Simulation summary

At the r²SCAN molecular dynamics level, a recoiling S atom in MoS2 (2H polytype, bonded to 3 Mo, 150-atom cell at 0 K, at r2SCAN+rVV10's lattice, kicked along [-0.11 -0.89 1 -0.55], 104° from pointing at a bonded neighbour, on a line that passes 1.1 Å from the S atom 4.7 Å ahead) shows a highest kinetic energy reached by any atom except the primary knock-on atom after a recoil of 6.91 eV of 1.2 eV, a highest kinetic energy reached by any atom except the primary knock-on atom after a recoil of 8.29 eV of 1.3 eV, a highest kinetic energy reached by any atom except the primary knock-on atom after a recoil of 9.95 eV of 0.8 eV, a highest kinetic energy reached by any atom except the primary knock-on atom after a recoil of 11.9 eV of 0.8 eV, a highest kinetic energy reached by any atom except the primary knock-on atom after a recoil of 13.1 eV of 1.2 eV and a highest kinetic energy reached by any atom except the primary knock-on atom after a recoil of 14.3 eV of 1.6 eV.